Simulation summary

Crystal  Space group  Functional  Remark  Result
Mn₂Pd₆Cu  P4₂/mnm, No. 136  r2SCAN  -  volume per atom 14.5 Å^3/atom
Al₃RhS₆  R3̄, No. 148  r2SCAN  -  mean net atomic charge of Al from Bader analysis 2.37 e; mean net atomic charge of Rh from Bader analysis 0.67 e; mean net atomic charge of S from Bader analysis -1.30 e
SrPt5Ge3  Cmcm  r2SCAN  -  ε_2^inter(3 eV) 12; ε_2^inter(5 eV) 6.9
La₂AgPdO₆  P1̄, No. 2  r2SCAN  -  N_V (300 K) 4.1e+19 cm⁻³; energy separation to the next valence band of the same spin 0.03 eV; E_VBM − E_VBM(opposite spin) 0.20 eV
La9Al3N2  P-3m1  r2SCAN  -  La 5d electron count per atom (filled states) 2.0; occupied La 5d band centre relative to E_F -1.60 eV; La 4f electron count per atom (filled states) 0.1; occupied La 4f band centre relative to E_F -1.73 eV; Al 3p electron count per atom (filled states) 2.2; occupied Al 3p band centre relative to E_F -1.22 eV
HgIn2ZrBr6  R3  r2SCAN+rVV10  -  zirconium electric field gradient (V_zz) -0.30 ×10²¹ V/m²; asymmetry parameter η of the Zr EFG tensor 0.00; magnitude of C_Q(Zr) 1.27 MHz; maximum zirconium nuclear quadrupole resonance (NQR) frequency 0.382 MHz
PdPtAg  P3m1, No. 156  r2SCAN  -  D(E_F) 1.02 per eV per atom
NdDyH₂I₄  P6̄m2, No. 187  r2SCAN+rVV10 shifted to the HSE06 gap  4f levels left out  threshold energy for direct absorption of 1 per micrometer 3.78 eV; calculated excess of the optical onset over the energy gap 0.24 eV; threshold energy for direct absorption of 10 per micrometer 4.13 eV; coefficient of direct absorption for 589 nm light 0.00 per μm; theoretical maximum power conversion efficiency of a 0.5 μm thick solar cell from direct absorption 0.3 %